First-principles data

[vdW-DF2] AgTi7 in Fm-3m (remark: doubtful: the average over energy may be far from the value at the Fermi level itself, and can even change the other way): electronic DOS in a window of about ±0.2 eV centered on the Fermi energy = 1.906 states/eV per atom